DFT results

When B for Si in plane 3 (site 2, with 4 Si as neighbours) at a contact of amorphous Ti0.50Si0.50 on Si, sample 10 is calculated with r²SCAN (VASP, relaxed, k points: 4), the segregation energy with respect to a bulk site is -0.37 eV, the change in electron Schottky barrier height is 0.600 eV and the extra volume due to the impurity atom is -9.59 Å^3.
We ran LDA (VASP, on a learned potential's structure) on a Σ13(510) CSL boundary in Mo decorated interstitially with S in void 1 and O in void 2 and found that its segregation energy normalized by the number of defects is -2.54 eV.
When substitutional Ga on Ge site 3, coordinated by 1 Ti, 2 Ge and 1 Si, in atomic layer 1 of the Si0.5Ge0.5/amorphous Ti0.33(Si,Ge)0.67 interface (sample 2) is calculated with HSE06 (our DFT code, unrelaxed, k points: 2), the segregation energy with respect to a bulk site is -0.24 eV and the change in electron Schottky barrier height is 0.250 eV.
We ran CCSD(T) at the basis limit on the oxidative addition of the H3Si–I bond to SiH(NH2) and found that its binding energy Eb of the complex is 10.63 kJ mol⁻¹, its E(TS) − E(separated reactants) for insertion is 20.66 kJ mol⁻¹ and its net energy change from reactants to products is -166.75 kJ mol⁻¹.
We ran the mean of r²SCAN and BEEF-vdW on oxygen on a monolayer of Zn on Os(0001) at +3% strain and found that its oxygen adsorption energy (θ = 1/4 ML) is -2.13 eV, its vertical vibrational frequency of oxygen at a coverage of 1/4 monolayer is 380 cm^-1 and its swap energy of the two topmost layers of the oxygen-covered surface is 1.0 eV per atom.
When Ga for Si in plane 2 (site 4, with 2 Ti and 4 Si as neighbours) at a contact of amorphous Ti0.50Si0.50 on Si, sample 9 is calculated with HSE06 with spin–orbit coupling, the segregation energy with respect to a bulk site is -1.75 eV and the change in electron Schottky barrier height is 0.121 eV.
We ran r²SCAN (VASP, on a learned potential's structure, mesh ang: 45) on the O-doped Ru (10-11) GB (substitutional, tight site) and found that its segregation energy normalized by the number of defects is -1.35 eV and its grain boundary excess energy is -1.07 J/m^2.
We ran CCSD(T) at the basis limit on the oxidative addition of the ClH2Si–Cl bond to AlCl and found that its E(TS) − E(separated reactants) for insertion is 77.24 kJ mol⁻¹ and its net energy change from reactants to products is -120.88 kJ mol⁻¹.
We ran the mean of r²SCAN and BEEF-vdW on O_ads on Au(111) covered with one monolayer of Pd (strain = +2%) and found that its oxygen adsorption energy (θ = 1/4 ML) is -1.36 eV, its adsorption energy of oxygen on increasing the coverage from 1/4 to 1/2 ML is -1.08 eV, its oxygen adsorption energy for the coverage step from 1/2 to 1 ML is 0.07 eV, its work function change at 1/4 ML is 0.56 eV, its vertical vibrational frequency of oxygen at a coverage of 1/4 monolayer is 358 cm^-1 and its swap energy of the two topmost layers of the oxygen-covered surface is 0.29 eV per atom.
When aluminum substituted for silicon at site 1 (next to 3 Ge and 1 Si) in atomic plane 3 of wide sample 7 of an amorphous Ti0.50(Si,Ge)0.50 contact on Si0.5Ge0.5 is calculated with HSE06 with spin–orbit coupling, the segregation energy with respect to a bulk site is -0.35 eV and the change in electron Schottky barrier height is 0.255 eV.
When a (10-12) grain boundary in Ru is calculated with LDA (CP2K, unrelaxed, basis: double-ζ polarised, mesh ang: 28, reach ang: 12, transmission mesh ang: 130), the GB resistance-area product (RA) is 0.554 fΩ m².
We ran r2SCAN on the Σ5(210) symmetric tilt grain boundary in Rh with F on the large-volume substitutional site and found that its excess volume Vex is 0.888 Å and its GB resistance-area product (RA) is 0.594 fΩ m².